- NaMg$_{2}$AlS$_{4}$ in I-42m, tetragonal, under biaxial strain of +2.4% in the (100) plane, other dimensions fixed: DFT-PBEsol lowest zone-center optical phonon frequency (negative if imaginary) 111.0 1/cm, average ε$_{∞}$ 4.102, static refractive index n(0) averaged over directions 2.025
- Cs$_{2}$SrCdBi$_{2}$ in P-4m2, tetragonal, fixed Cs$_{2}$SrMgBi$_{2}$ cell: SevenNet-l3i5 (machine-learned potential) lowest zone-center optical phonon frequency (negative if imaginary) 29.20 1/cm
- BaAs$_{2}$Bi in C2/m, monoclinic: DFT-PBEsol lowest zone-center optical phonon frequency (negative if imaginary) 27.15 1/cm
- Nb3Mn in Cmmm: PET-OMat-S (machine-learned potential) lowest zone-center optical phonon frequency (negative if imaginary) 106.5 1/cm
- Mo$_{3}$Rh$_{2}$Co in P-6m2, hexagonal, under an applied pressure of 4 GPa: DFT-r2SCAN lowest zone-center optical phonon frequency (negative if imaginary) 68.41 1/cm
- MgTiIrRh in F-43m, cubic: DFT-PBEsol lowest zone-center optical phonon frequency (negative if imaginary) 182.7 1/cm
- SnZrCl$_{6}$ in R-3, rhombohedral: DFT-PBEsol lowest zone-center optical phonon frequency (negative if imaginary) 51.57 1/cm, average ε$_{∞}$ 4.825, static refractive index n(0) averaged over directions 2.197
- SrHfO$_{3}$ in R3c, rhombohedral, fixed CaHfO$_{3}$ cell: DFT-r2SCAN lowest zone-center optical phonon frequency (negative if imaginary) -82.54 1/cm, average ε$_{∞}$ 4.093, static refractive index n(0) averaged over directions 2.023, linear birefringence (e-ray index minus o-ray index) -0.001